Computed values

A15 Ti₃Ir [Pm-3n, #223], zinc at the iridium position, site fraction 1/8 by HSE06 => density of states within about 0.4 eV of the Fermi level 0.887 states/eV per atom
HfZrSn intermetallic [P4/nmm, #129], lead at the tin position, site fraction 1/8 by HSE06 => density of states within about 0.4 eV of the Fermi level 0.582 states/eV per atom
hexagonal TiB₂ by optB88-vdW => density of states within about 0.4 eV of the Fermi level 0.143 states/eV per atom
LaCu2Ga3 [P6/mmm], neutral Cu interstitial, 36-atom cell by r2SCAN+rVV10 => density of states within about 0.4 eV of the Fermi level 0.306 states/eV per atom
Ba₂Zn₂GeSn [P-6m2, #187] by SOGGA => density of states within about 0.4 eV of the Fermi level 0.409 states/eV per atom
Sc4IrNi2Zn [R-3m] by rMS-RPBEl => density of states within about 0.4 eV of the Fermi level 0.611 states/eV per atom
lanthanum gold germanide La₂AuGe [P2₁/m, #11] by PBEsol => density of states within about 0.4 eV of the Fermi level 0.959 states/eV per atom
VIr₃ intermetallic [Pm-3m, #221], gallium at the iridium position, site fraction 1/24 by r2SCAN => density of states within about 0.4 eV of the Fermi level 0.632 states/eV per atom
tungsten silicide W₂Si [I4/mcm, #140], gallium at the silicon position, site fraction 1/8 by r2SCAN => density of states within about 0.4 eV of the Fermi level 0.556 states/eV per atom
TiCoSn intermetallic [Pnma, #62] by LDA => density of states within about 0.4 eV of the Fermi level 0.603 states/eV per atom
Cu2NiGeS4 [Fmm2] by optPBE-vdW => density of states within about 0.4 eV of the Fermi level 0.643 states/eV per atom, spin polarisation near the Fermi level -11.64 %
Rh₂Pt₇ intermetallic [P-31m, #162] by rev-vdW-DF2 => density of states within about 0.4 eV of the Fermi level 1.573 states/eV per atom
calcium indium silicide Ca₅InSi₂ [Fmmm, #69], neutral indium monovacancy, simulation box of 32 atoms by HSE06 => density of states within about 0.4 eV of the Fermi level 0.401 states/eV per atom
Ta₅Nb₄Pd intermetallic [P4/mmm, #123] by r2SCAN => density of states within about 0.4 eV of the Fermi level 1.072 states/eV per atom
titanium vanadium germanide Ti₂VGe₆ [C222, #21] by HSE06 => density of states within about 0.4 eV of the Fermi level 0.313 states/eV per atom
barium strontium lead germanide BaSrPbGe [C2, #5] by PBEsol => density of states within about 0.4 eV of the Fermi level 0.454 states/eV per atom
HfTiSb [P4/nmm], neutral Ti vacancy, 24-atom cell by BLYP => density of states within about 0.4 eV of the Fermi level 0.717 states/eV per atom
osmium ruthenium iron phosphide OsRuFe₂P₄ [Pm, #6] by MS-B86bl => density of states within about 0.4 eV of the Fermi level 0.333 states/eV per atom, spin polarisation near the Fermi level -22.62 %, largest spin moment on one atom 0.355 μB, energy of mixing from RuFeP2 and OsFeP2 in the Pmc21 structure -1.355 meV/atom
La5Ag2Zn [I4/mcm] by r2SCAN => density of states within about 0.4 eV of the Fermi level 1.093 states/eV per atom
ordered PtSe₁.₆Te₀.₄ [P3m1, #156] by r2SCAN => density of states within about 0.4 eV of the Fermi level 0.303 states/eV per atom
uranium rhenium silicide U₄Re₇Si₆ [Im-3m, #229] by r2SCAN => density of states within about 0.4 eV of the Fermi level 0.790 states/eV per atom
calcium lanthanum telluride Ca₆LaTe₈ [I4/mmm, #139], neutral tellurium monovacancy (5-fold site), simulation box of 30 atoms by PBEsol => density of states within about 0.4 eV of the Fermi level 0.009 states/eV per atom
beryllium nickel silicide BeNi₂Si [P4/mmm, #123] by r2SCAN => density of states within about 0.4 eV of the Fermi level 0.432 states/eV per atom
hafnium iron selenide Hf₆FeSe₂ [P31m, #157], neutral selenium monovacancy, simulation box of 27 atoms by PBEsol => density of states within about 0.4 eV of the Fermi level 0.801 states/eV per atom
UAuCu4 [F-43m] by r2SCAN (remark: not the ground state) => density of states within about 0.4 eV of the Fermi level 0.947 states/eV per atom, spin polarisation near the Fermi level 50.27 %, largest spin moment on one atom 2.057 μB
HfTaNi6 [P-6m2] by r2SCAN-L => density of states within about 0.4 eV of the Fermi level 0.460 states/eV per atom
C14 TiCr₂ [P6₃/mmc, #194] by vdW-DF2 => density of states within about 0.4 eV of the Fermi level 0.843 states/eV per atom
TiNb₂Sn intermetallic [P4₂/mmc, #131], neutral tin monovacancy, simulation box of 32 atoms by MS1 (remark: doubtful: the average over energy may be far from the value at the Fermi level itself, and can even change the other way) => density of states within about 0.4 eV of the Fermi level 1.215 states/eV per atom
La₅YIn₆ intermetallic [C2/m, #12] by r2SCAN+SOC => density of states within about 0.4 eV of the Fermi level 0.621 states/eV per atom
tetragonal Pt₃Al [P4/mbm, #127], sodium at the aluminum position, site fraction 1/8 by OFR2 => density of states within about 0.4 eV of the Fermi level 0.632 states/eV per atom
radium platinum bismuth oxide RaPtBiO₆ [P312, #149], neutral oxygen self-interstitial, simulation box of 27 atoms by r2SCAN => density of states within about 0.4 eV of the Fermi level 0.680 states/eV per atom
Ru, substitutional hafnium atom, site fraction 1/36 by r2SCAN => density of states within about 0.4 eV of the Fermi level 0.808 states/eV per atom